r2SCAN gives La2TiNbO3N3 (101) in P21 a surface energy per unit area of 1.40 J m⁻².